Simulation summary

HSE06 gives w-Al₀.₇₅Sc₀.₂₅N:Ga with Ga at 16.7% of cation sites (relaxed lattice parameters and positions (zero stress), one Al₂₈Sc₁₂Ga₈N₄₈ SQS, no configurational averaging) (remark: the same calculation in r2SCAN+rVV10 missed its lab check) an electromechanical coupling coefficient k_t² of 13.1 %. r2SCAN+rVV10 predicts that Zr-substituted wurtzite AlN (cation-site fraction 6.25%) with compensating cation vacancies (cation-site fraction 2.08%) ((0001) epitaxial film, 0% biaxial strain, alloy modeled by one Al₄₄Zr₃N₄₈ SQS) (remark: this method missed its lab check) has an electromechanical coupling coefficient k_t² of 11.7 %. r2SCAN gives wurtzite Al0.83Sc0.17N with La on 2.08% of the cation sites (stress-free, one quasi-random Al39Sc8LaN48 cell) (remark: the same calculation in r2SCAN+rVV10 missed its lab check) an electromechanical coupling coefficient k_t² of 11.2 %. r2SCAN predicts that wurtzite AlN with Li on 12.5% of the cation sites and P on 12.5% of the cation sites (stress-free, one quasi-random Al36Li6P6N48 cell) (remark: the same calculation in r2SCAN+rVV10 missed its lab check) has an electromechanical coupling coefficient k_t² of 7.3 %. LDA predicts that wurtzite-type AlN ((0001) thin film under -1% biaxial strain) (remark: the same calculation in r2SCAN+rVV10 missed its lab check) has an electromechanical coupling coefficient k_t² of 6.1 %. HSE06 predicts that wurtzite AlN with Mg on 25% of the cation sites and Si on 25% of the cation sites (stress-free, one quasi-random Al24Mg12Si12N48 cell) (remark: the same calculation in r2SCAN+rVV10 missed its lab check) has an electromechanical coupling coefficient k_t² of 7.3 %. r2SCAN gives Mg and Si co-doped wurtzite AlN (12.5% and 12.5% of cation sites, respectively) (relaxed lattice parameters and positions (zero stress), one Al₃₆Mg₆Si₆N₄₈ SQS, no configurational averaging) (remark: the same calculation in r2SCAN+rVV10 missed its lab check) an electromechanical coupling coefficient k_t² of 6.5 %. HSE06 gives Si-substituted wurtzite Al₀.₆₇Sc₀.₃₃N (cation-site fraction 12.5%) with compensating cation vacancies (cation-site fraction 4.17%) (relaxed lattice parameters and positions (zero stress), one Al₂₄Sc₁₆Si₆N₄₈ SQS, no configurational averaging) (remark: the same calculation in r2SCAN+rVV10 missed its lab check) an electromechanical coupling coefficient k_t² of 16.0 %. r2SCAN+rVV10 gives w-Ga₀.₇₅Sc₀.₂₅N:In with In at 12.5% of cation sites (relaxed lattice parameters and positions (zero stress), one Ga₃₀Sc₁₂In₆N₄₈ SQS, no configurational averaging) (remark: not checked against measurements) an electromechanical coupling coefficient k_t² of 7.6 %. PBEsol gives Mg and Zr co-doped wurtzite GaN (16.7% and 16.7% of cation sites, respectively) ((0001) epitaxial film, 0% biaxial strain, alloy modeled by one Ga₃₂Mg₈Zr₈N₄₈ SQS) (remark: not checked against measurements) an electromechanical coupling coefficient k_t² of 10.0 %. r2SCAN+rVV10 predicts that Zn and Ti co-doped wurtzite GaN (4.17% and 4.17% of cation sites, respectively) (relaxed lattice parameters and positions (zero stress), one Ga₄₄Zn₂Ti₂N₄₈ SQS, no configurational averaging) (remark: not checked against measurements) has an electromechanical coupling coefficient k_t² of 1.7 %. LDA predicts that w-AlN:Yb with Yb at 8.33% of cation sites (relaxed lattice parameters and positions (zero stress), one Al₄₄Yb₄N₄₈ SQS, no configurational averaging) (remark: the same calculation in r2SCAN+rVV10 missed its lab check) has an electromechanical coupling coefficient k_t² of 10.7 %. PBEsol gives Si-substituted wurtzite AlN (cation-site fraction 6.25%) with compensating cation vacancies (cation-site fraction 2.08%) ((0001) epitaxial film, +2% biaxial strain, alloy modeled by one Al₄₄Si₃N₄₈ SQS) (remark: the same calculation in r2SCAN+rVV10 missed its lab check) an electromechanical coupling coefficient k_t² of 13.3 %. r2SCAN predicts that w-Al₀.₇₅Sc₀.₂₅N:Y with Y at 16.7% of cation sites ((0001) epitaxial film, -3% biaxial strain, alloy modeled by one Al₂₈Sc₁₂Y₈N₄₈ SQS) (remark: the same calculation in r2SCAN+rVV10 missed its lab check) has an electromechanical coupling coefficient k_t² of 8.8 %. r2SCAN predicts that wurtzite AlN with Ca on 16.7% of the cation sites and Ta on 8.33% of the cation sites (stress-free, one quasi-random Al36Ca8Ta4N48 cell) (remark: the same calculation in r2SCAN+rVV10 missed its lab check) has an electromechanical coupling coefficient k_t² of 9.1 %. r2SCAN+rVV10 gives wurtzite GaN with charge-compensating vacancies on 2.08% of cation sites and 2.08% of N sites (fully relaxed Ga₄₇N₄₇ supercell) (remark: not checked against measurements) an electromechanical coupling coefficient k_t² of 1.6 %. PBEsol predicts that Zn and Zr co-doped wurtzite AlN (16.7% and 16.7% of cation sites, respectively) ((0001) epitaxial film, 0% biaxial strain, alloy modeled by one Al₃₂Zn₈Zr₈N₄₈ SQS) (remark: the same calculation in r2SCAN+rVV10 missed its lab check) has an electromechanical coupling coefficient k_t² of 13.4 %. r2SCAN+rVV10 predicts that w-GaN:Sc with Sc at 25% of cation sites ((0001) epitaxial film, +1% biaxial strain, alloy modeled by one Ga₃₆Sc₁₂N₄₈ SQS) (remark: not checked against measurements) has an electromechanical coupling coefficient k_t² of 10.2 %. r2SCAN gives w-Al₀.₆₇Sc₀.₃₃N:La with La at 4.17% of cation sites (relaxed lattice parameters and positions (zero stress), one Al₃₀Sc₁₆La₂N₄₈ SQS, no configurational averaging) (remark: the same calculation in r2SCAN+rVV10 missed its lab check) an electromechanical coupling coefficient k_t² of 17.5 %. r2SCAN predicts that w-Al₀.₇₅Sc₀.₂₅N:Y with Y at 8.33% of cation sites ((0001) epitaxial film, +1% biaxial strain, alloy modeled by one Al₃₂Sc₁₂Y₄N₄₈ SQS) (remark: the same calculation in r2SCAN+rVV10 missed its lab check) has an electromechanical coupling coefficient k_t² of 20.4 %. r2SCAN+rVV10 predicts that w-AlN:La with La at 8.33% of cation sites ((0001) epitaxial film, -2% biaxial strain, alloy modeled by one Al₄₄La₄N₄₈ SQS) (remark: this method missed its lab check) has an electromechanical coupling coefficient k_t² of 3.5 %. HSE06 predicts that w-BeO:Zn with Zn at 4.17% of cation sites (relaxed lattice parameters and positions (zero stress), one Be₄₆Zn₂O₄₈ SQS, no configurational averaging) (remark: not checked against measurements) has an electromechanical coupling coefficient k_t² of 0.3 %. r2SCAN+rVV10 predicts that Mg and Ge co-doped wurtzite GaN (12.5% and 12.5% of cation sites, respectively) (relaxed lattice parameters and positions (zero stress), one Ga₃₆Mg₆Ge₆N₄₈ SQS, no configurational averaging) (remark: not checked against measurements) has an electromechanical coupling coefficient k_t² of 2.1 %. HSE06 gives wurtzite Al0.75Sc0.25N with Hf on 18.8% of the cation sites and compensating vacancies on 6.25% of the cation sites (stress-free, one quasi-random Al24Sc12Hf9N48 cell) (remark: the same calculation in r2SCAN+rVV10 missed its lab check) an electromechanical coupling coefficient k_t² of 30.9 %. r2SCAN+rVV10 predicts that O-doped wurtzite Ga₀.₇₅Sc₀.₂₅N with O on 6.25% of anion sites and charge-compensating vacancies on 2.08% of cation sites (relaxed lattice parameters and positions (zero stress), one Ga₃₅Sc₁₂N₄₅O₃ SQS, no configurational averaging) (remark: not checked against measurements) has an electromechanical coupling coefficient k_t² of 7.6 %. r2SCAN+rVV10 gives Be and Si co-doped wurtzite GaN (25% and 25% of cation sites, respectively) (relaxed lattice parameters and positions (zero stress), one Ga₂₄Be₁₂Si₁₂N₄₈ SQS, no configurational averaging) (remark: not checked against measurements) an electromechanical coupling coefficient k_t² of 0.7 %. r2SCAN predicts that wurtzite Al₀.₆₇Sc₀.₃₃N with Be on 4.17% of the cation sites and O on 4.17% of the anion sites (relaxed lattice parameters and positions (zero stress), one Al₃₀Sc₁₆Be₂N₄₆O₂ SQS, no configurational averaging) (remark: the same calculation in r2SCAN+rVV10 missed its lab check) has an electromechanical coupling coefficient k_t² of 20.5 %. r2SCAN+rVV10 gives O-doped wurtzite Al₀.₇₅Sc₀.₂₅N with O on 6.25% of anion sites and charge-compensating vacancies on 2.08% of cation sites ((0001) epitaxial film, +3% biaxial strain, alloy modeled by one Al₃₅Sc₁₂N₄₅O₃ SQS) (remark: this method missed its lab check) an electromechanical coupling coefficient k_t² of 29.2 %. r2SCAN predicts that w-AlN:In with In at 16.7% of cation sites ((0001) epitaxial film, +2% biaxial strain, alloy modeled by one Al₄₀In₈N₄₈ SQS) (remark: the same calculation in r2SCAN+rVV10 missed its lab check) has an electromechanical coupling coefficient k_t² of 9.2 %. LDA predicts that wurtzite AlN:Mg,Hf (12.5 cation% Mg, 12.5 cation% Hf, substituted only in every second basal plane) (fully relaxed Al₃₆Mg₆Hf₆N₄₈ supercell) (remark: the same calculation in r2SCAN+rVV10 missed its lab check) has an electromechanical coupling coefficient k_t² of 12.1 %. HSE06 gives Zn and Nb co-doped wurtzite GaN (33.3% and 16.7% of cation sites, respectively) (relaxed lattice parameters and positions (zero stress), one Ga₂₄Zn₁₆Nb₈N₄₈ SQS, no configurational averaging) (remark: not checked against measurements) an electromechanical coupling coefficient k_t² of 4.2 %. r2SCAN+rVV10 gives wurtzite Al0.67Sc0.33N with Hf on 4.17% of the cation sites and C on 4.17% of the anion sites (stress-free, one quasi-random Al30Sc16Hf2C2N46 cell) (remark: this method missed its lab check) an electromechanical coupling coefficient k_t² of 24.3 %.